{"formula": "HfBr4(ads) on a-Al2O3, OH site density 7.2 /nm²", "case": "undissociated, 0.90 molecules/nm²", "xc": "HSE06-D3//r²SCAN+rVV10", "remark": "not checked against measurements; one small patch, and a learned potential made the glass; the surface is metastable, as it has a lower form; a bond of the surface opens", "adsorption energy (negative if bound) [eV]": -2.76}
{"formula": "SiH3(NMe2) adsorbed on bare Si(100), with buckled dimers (p(2×2))", "case": "coverage 0.85 per nm², intact", "xc": "RPBE-D3//r²SCAN+rVV10", "remark": "the same calculation in r2SCAN+rVV10 missed its lab check; at best metastable, as a reacted form is lower in r2SCAN+rVV10", "adsorption energy (negative if bound) [eV]": -1.44}
{"formula": "InMe3 adsorbed on bare α-quartz SiO2(0001), closed by siloxane bridges", "case": "coverage 0.70 per nm², intact", "xc": "RPBE-D3//r²SCAN+rVV10", "remark": "not checked against measurements", "adsorption energy (negative if bound) [eV]": -0.49}
{"formula": "adsorbed SiCl2I2 on Si–Ti-terminated C54-TiSi2(131) (lattice constants ordered a < b < c)", "xc": "RPBE//rev-vdW-DF2", "remark": "the same calculation in rev-vdW-DF2 missed its lab check; an adsorbate has partly split; some starts fell apart, so it may be short-lived", "adsorption energy (negative if bound) [eV]": -1.00, "formation energy (against HCl(g), SiH4(g), HI(g) and H2(g)) [eV]": -3.50}